DFT results

* kagome Fe₃Sn₂: LAK volume 17.9 Å³/atom
* tetragonal Mn₂B (No. 140): r2SCAN+rVV10 lattice constant a 5.085 Å, lattice constant c 4.215 Å; vs expt.: a = 5.148, c = 4.208 Å (CuAl2 type, X-ray diffraction)
* NaCl-type NaI: HSEsol bulk modulus 17 GPa; vs expt.: bulk modulus 15.1 GPa (piston volume)
* spinel CdCr₂Se₄: AM05 elastic constant C33 95.7 GPa, elastic constant C44 33.5 GPa, elastic constant C66 33.5 GPa